DFT results

1. Sr3As4 in Fdd2: r2SCAN+rVV10 effective mass of electrons 0.49 m_0
2. NbWSe4 in P-6m2: r2SCAN+rVV10 DOS at EF 0.13 per eV per atom